First-principles data

We ran BLYP on the (10-10) facet of AuIn2Pd (space group P-3m1) (7.3 Å thick film) and found that its density of states N(E) averaged over approximately E_F ± 0.2 eV is 0.449 states/eV per atom.

We ran rVV10 on a nanosheet of germanium telluride (space group R-3m) (thickness 1 layer) and found that its cleavage energy E_cl is 0.37 J/m².

When the (11-20) surface of BaSrPd2P2 (space group P-3m1) (6.2 Å film) is calculated with HSE06 (remark: doubtful: it includes the strain energy of another functional's geometry), the surface energy σ is 0.92 J/m².

We ran PBEsol on a neutral S vacancy (site 1 of 4) in a sheet of Hf3PtS8 (36-atom cell) and found that its electron affinity χ is 5.56 eV.

We ran HSE12 on a neutral native S interstitial in S7Y5 (space group C2/m) (36 atoms per supercell) and found that its density of states N(E) averaged over approximately E_F ± 0.4 eV is 0.081 states/eV per atom.

When a nanosheet of SiTaTe (space group P4/nmm) (thickness 1 layer) is calculated with r2SCAN+D3(BJ), the mean nearest-neighbour distance is 2.663 Å, the vertical height h between the lowest and highest atoms is 6.811 Å and the a is 3.514 Å.

When KNi2Se2 (space group I4/mmm) is calculated with PBEsol, the density of states N(E) averaged over approximately E_F ± 0.4 eV is 1.087 states/eV per atom.

When the (1 1 0) facet of Ga5Mg (space group C2/m) (11.0 Å thick film) is calculated with PBEsol, the vacuum work function is 4.24 eV.

When zinc-blende beryllium selenide is calculated with PBEsol0, the calculated widest band gap in the vicinity of the Fermi level is 4.214 eV and the calculated energy gap between occupied and unoccupied states is 4.214 eV. As measured, BeSe (F-43m) has a band gap of 4.0 eV.

When a neutral Cu-on-Ni antisite (site 1 of 2) in CoNi2Cu (space group I-4m2) (36-atom cell) is calculated with PBEsol, the avg. 1NN radial relaxation around the defect (+ outward, − inward) is 0.013 Å and the max. displacement of host atoms is 0.031 Å.

We ran HSE06 on Au3KSn3 (space group Pmmn) and found that its calculated electronic band gap is 0.00 eV.

When CoGaSe8V3 (space group R3m) is calculated with r2SCAN (remark: doubtful: the average over energy may be far from the value at the Fermi level itself, and can even change the other way), the density of states N(E) averaged over approximately E_F ± 0.4 eV is 0.321 states/eV per atom and the spin polarization near the Fermi level is 46.10 %.

When La substituting for Sr in NaSrRhF6 (space group P312) (25% La) is calculated with PBEsol, the calculated widest band gap in the vicinity of the Fermi level is 1.230 eV and the calculated energy gap between occupied and unoccupied states is 0.000 eV.

When a neutral H interstitial in TlMnVBr6 (space group P312) (27-atom cell, from the pure elements) is calculated with MACE-MPA-0 (machine-learned potential), the ΔE_f is 0.78 eV.

We ran r2SCAN on a neutral native Si interstitial in La2Ni3Si4Zn (space group P-4m2) (30 atoms per supercell) and found that its density of states N(E) averaged over approximately E_F ± 0.4 eV is 0.331 states/eV per atom.

When Cu replacing Ru in Ba3CaO9Ru2 (space group P-3m1) (dopant: Cu, 16.7%) is calculated with r2SCAN, the spin polarization near the Fermi level is 27.78 %, the total spin magnetic moment of the cell is 3.208 μB and the maximum spin magnetic moment on a single atom is 1.533 μB.